* H-Ge(110) surface with each top Ge atom singly terminated, etch step (*Ge)(*GeH)2GeH → the surface without it + GeH2(g) (GeH2 leaving, with its neighbour's H), 1.36 nm² supercell: HSE06-D3(BJ)//r2SCAN+rVV10 (remark: for the first to leave a perfect terrace; its k-points omit Γ, so the gap may be too wide) calculated HOMO–LUMO gap of the thin slab after the step (including surface states, any gaseous product removed) 0.95 eV, highest occupied energy level of the slab relative to vacuum after the reaction step and removal of any gaseous product -5.20 eV, lowest unoccupied orbital energy ε_LUMO of the slab relative to E_vac (post-step, any volatile product removed) -4.24 eV
* adsorbate-free Si(001)-(2 × 1), reaction Ge2H6(g) → Ge2H5* + H* (dissociative adsorption) at facing atoms of two dimer rows (bare Si and bare Si), 2.36 nm² surface cell: r2SCAN+rVV10 (remark: its k-points omit Γ, so the gap may be too wide) calculated pre-reaction bandgap of the thin slab with surface states included 0.58 eV
* hydroxylated Al2O3(0001) of the α phase, with 15.3 bridging OH groups per nm², reaction O-H* + SiBr4 → O-SiBr3* + HBr (first ligand exchange), 1.37 nm² surface cell: HSE06-D3(BJ)//r2SCAN+rVV10 calculated pre-reaction bandgap of the thin slab with surface states included 5.65 eV, energy of the slab's highest occupied state with respect to vacuum prior to reaction -6.32 eV, pre-reaction slab LUMO (vs. vacuum) -0.67 eV, calculated HOMO–LUMO gap of the thin slab after reaction (including surface states, any gaseous by-product removed) 5.28 eV, slab HOMO energy vs. vacuum after reaction (any gas-phase product removed) -6.92 eV, lowest unoccupied eigenvalue of the final-state slab (E_vac = 0, any gas-phase product removed) -1.64 eV
* a-Si3N4 with 4.3 NH2/nm² and 4.3 NH/nm², etch step (*N)SiF3 + HF(g) + HF(g) → *NH + HF(g) + SiF4(g) (HF breaking the last Si-N back bond, with a second HF as the proton's relay; once the site has reacted with 2 HF), at the Si atom initially coordinated to three F at 1.57, 1.58 and 1.59 Å and one N at 1.68 Å, breaking the 1.68 Å bond, 1.16 nm² supercell: r2SCAN+rVV10 (remark: one patch of a glass that a learned potential made; one site of one small amorphous model; the reference surface relaxed to a lower form; the surface is metastable, as it has a lower form) calculated pre-reaction bandgap of the thin slab with surface states 4.15 eV
* low-cristobalite SiO2(101) carrying 4.9 single silanol (≡Si–OH) sites per nm², etch step (*O)SiF3 + ClF3(g) → *OClF2 + SiF4(g) (ClF3 breaking the last Si-O back bond; once the site has reacted with 2 HF), 1.63 nm² supercell: HSE06-D3(BJ)//r2SCAN+rVV10 (remark: the saddle covers only a later part of the step) calculated transition-state bandgap of the thin slab with surface states 4.40 eV
* hydroxylated monoclinic HfO2(-111), with 2.3 terminal OH and 2.3 bridging OH per nm², reaction O-AlMe2* + H2O → O-AlMe(OH)* + CH4 (co-reactant's ligand exchange; following O-H* + AlMe3 → O-AlMe2* + CH4; the grafted Al is bonded to one O and one OH of the surface), 1.31 nm² cell: HSE06-D3(BJ)//r2SCAN+rVV10 calculated pre-reaction bandgap of the thin slab with surface states included 5.36 eV, energy of the slab's highest occupied state with respect to vacuum prior to reaction -7.18 eV, pre-reaction slab LUMO (vs. vacuum) -1.82 eV, calculated transition-state bandgap of the thin slab with surface states included 5.78 eV, calculated HOMO–LUMO gap of the thin slab after reaction (including surface states, any gaseous by-product removed) 5.92 eV, slab HOMO energy vs. vacuum after reaction (any gas-phase product removed) -7.57 eV
* H-covered Si0.5Ge0.5(100) surface (2×1, 1 H on each dimer atom), etch step (*Ge)GeH3 + *Ge-H → *Ge + *Ge + GeH4(g) (GeH4 leaving, with a neighbour's H; once the site has reacted with 2 H2), 1.22 nm² supercell: HSE06-D3(BJ)//r2SCAN+rVV10 (remark: its k-points omit Γ, so the gap may be too wide; one random arrangement of the alloy) calculated pre-reaction bandgap of the thin slab with surface states 2.19 eV, energy of the highest occupied state of the initial slab, referenced to vacuum -5.31 eV, E_LUMO (slab, before reaction, vs. vacuum) -3.12 eV, calculated transition-state bandgap of the thin slab with surface states 0.92 eV
* GaN(10-10) with each surface Ga terminated by one F and each surface N by one H, etch step *Ga + *NH + HF(g) + HF(g) → *Ga-F + *NH-H + HF(g) (HF splitting its H-F bond over Ga and NH, with a second HF as the proton's relay), 0.99 nm² supercell: HSE06-D3(BJ)//r2SCAN+rVV10 (remark: the saddle covers only a later part of the step) calculated transition-state bandgap of the thin slab with surface states 3.84 eV